Computed values

pristine W(110) compared with an amorphous Si3N4 surface carrying 4.3 NH2 and 4.3 NH groups per nm², initial uptake of HfCl4 after the inhibitor HCOOH (100 Pa; a full layer wherever it stays), p_precursor = 10 Pa by transition-state theory on r2SCAN+rVV10 (no better than guessing on published processes) (remark: this method missed its lab check on sticking probabilities; first steps on ideal surfaces, not a film's selectivity; one patch of a glass that a learned potential made; the limits are for a further step that takes 1 s or no time; the slab has a lower form; this approach missed its lab check on selectivity; uptake on Si3N4 may be too high; uptake on W(110) may be too high) -> lower limit of the common logarithm of the W(110)-to-Si3N4 uptake-rate ratio at 250 °C -8.2, maximum log10 ratio of uptake rates, W(110) over Si3N4, at 250 °C (upper bound) 6.2
tetragonal HfO4Si (I4_1/amd), substitutional C impurity at the Si site by DD-RSH-CAM (remark: this charge state isn't settled) -> nearest-neighbour C–O distance, charge state -2 1.39 Å, displacement of C from the lattice site in charge state -2 1.24 Å
amorphous SiO2 with 1.4 free OH per nm², ligand transfer O* + SOCl2 → O-SOCl* + Cl*, which hands Cl to a top Si atom (originally bonded to 4 O), 1.45 nm² cell by r2SCAN+rVV10 (remark: one patch of a glass that a learned potential made; the site is in a strained three-membered ring; the surface is metastable, as it has a lower form) -> r(Cl-Si) at the TS, bond formed 2.27 Å, r(S-O) at the TS, bond formed 2.19 Å, sulfur-chlorine distance in the transition-state geometry, for the bond that breaks 2.32 Å, lower bound on the magnitude of the transition-state imaginary frequency 170 cm-1
AlN (wurtzite), Zn content 12.5% and Zr content 12.5% of cation sites, σ = 0, Al36Zn6Zr6N48 SQS (one configuration), lowest path found for P reversal of 48 f.u., no constraint on the path by HSE06 on r2SCAN+rVV10 geometries (remark: not checked against measurements) -> polarisation switching barrier 69.9 meV per formula unit
F-doped amorphous In-Zn-O (one F_O, In:Zn = 1:2), O site originally coordinated by Zn (1.88 Å) and two In (2.03 and 2.05 Å) by r2SCAN (remark: a learned potential made the glass; not checked against measurements; one site in one model; in a larger cell the conduction band may take its electrons) -> (+/-) transition level below the conduction band -0.62 eV
the reaction CHCHC(C)O* → CCHC(C)O* + H* on Mo(321) by rev-vdW-DF2 -> C-H separation at the saddle point for the dissociating bond 1.55 Å, magnitude of the imaginary vibrational wavenumber at the saddle point, slab kept rigid 1073 cm-1, net atomic Bader charges summed over the adsorbate in the transition state -2.47 e, ZPVE correction to the forward barrier height -0.11 eV
the gas-phase reaction PtMe2(cod) + H2O → PtMe(OH)(cod) + CH4, cod: 1,5-cyclooctadiene by r2SCAN-D4//PBE0-D3(BJ) (remark: not checked against measurements) -> 298 K reaction enthalpy -38.4 kJ/mol
pristine Rh(111), C atom (in C2H6ClSi; bonded to 3 H and Si; one of 2 alike) of reacted SiMe2Cl2 (split into C2H6ClSi (on Rh) and Cl (on Rh)), 1.01 nm⁻² coverage by PBEsol ΔSCF on r2SCAN+rVV10 geometries (remark: its lab check passed, but had no case like this; other products may be lower) -> BE(C 1s) relative to the Fermi edge with single-line experimental calibration 283.55 eV
Ir(acac)3* + O* → Ir(CH3C(O)CC(CH3)O)(acac)2* + OH* on Ir(211), acac: acetylacetonate by rev-vdW-DF2 (remark: this method puts whole depositions too far uphill) -> ΔE_rxn (species adsorbed separately) -1.33 eV
W(110) + 4.7 F/nm² (adsorbed on the bare surface), surface unit cell of 0.85 nm² by r2SCAN+rVV10 -> nbb,broken per simulation cell 0.0
an adlayer of atomic Rh on Si-terminated MnP-type RhSi(011) (axes b < a < c), 1.58 nm² cell by RPBE//rev-vdW-DF2 (remark: not checked against measurements; lies above a mixture of thinner and denser layers in rev-vdW-DF2) -> average formation energy per adsorbate at a coverage of 2.5 nm⁻², relative to bulk Rh 0.32 eV, average formation energy per adsorbate at a coverage of 5.1 nm⁻², relative to bulk Rh 0.32 eV
amorphous In-Ga-Zn oxide (In:Ga:Zn = 3:2:1), In atom (bonded to 5 O at 2.03 to 2.36 Å), defect-free, quenched sample 1 by r2SCAN with semicore states (remark: such values missed their lab check, which had only other elements; a learned potential made the glass) -> C_Q(¹¹⁵In) -411 MHz
InGaZnO4 quenched into the amorphous state at 270 K ps⁻¹, O atom (bonded to 2 In and 2 Zn; 3.24 Å from the defect) at interstitial H (charge -1; as H on metal; nearest metals Ga at 1.5 Å, Zn at 2.5 Å, In at 2.6 Å, Zn at 2.9 Å and In at 3.3 Å) by r2SCAN (remark: such values missed their lab check; a learned potential made the glass; usually not the lowest form at this charge; the sign means little, as η is near 1) -> ¹⁷O quadrupolar coupling constant C_Q -2.15 MHz, EFG asymmetry parameter η 0.99
MoN (Pnma), dissolved Cu, rich limits set by the pure elements or spontaneous vacancies, ignoring other compounds by optB86b-vdW on r2SCAN geometries (remark: not checked against measurements; the perfect host can distort, which makes this less sure; this route is in doubt) -> activation energy for interstitial diffusion at equilibrium under Mo-rich conditions, referenced to the most stable site 6.06 eV, activation energy for interstitial diffusion at equilibrium under N-rich conditions, referenced to the most stable site 7.14 eV
amorphous Si3N4 with 4.3 NH2 and 4.3 NH per nm², reaction [C2F3O2]* + Hf(NMe2)4 → NMe2* + [C2F3O2]Hf(NMe2)3 (Hf(NMe2)4 = tetrakis(dimethylamido)hafnium) at a full inhibitor layer of CF3COOH (bound by CF3COOH + NH2* → C2O2F3* + NH3; 3.4 per nm²), 1.16 nm² cell by r2SCAN+rVV10 (remark: an unconfirmed saddle; one patch of a glass that a learned potential made; the slab has a lower form) -> reacting Hf-O distance at the transition state 3.54 Å, reacting N-Si distance at the transition state 2.62 Å, reacting Hf-N distance at the transition state 2.25 Å, reacting O-Si distance at the transition state 1.79 Å
Si(100)-(2×1), with one OH and one H on each dimer, and every OH on the same side of the row, F atom (in C5H2F6O2; bonded to C; one of 6 alike) of reacted hexafluoroacetylacetone (enol) (inserted into a surface Si-Si bond), coverage 0.85 per nm² by HSE06 ΔSCF on r2SCAN+rVV10 geometries (remark: not checked against measurements; other products may be lower) -> F 1s CLS w.r.t. the C-bound F site of gas-phase H(hfac) (heavy-neighbour distance 1.34 Å) -2.32 eV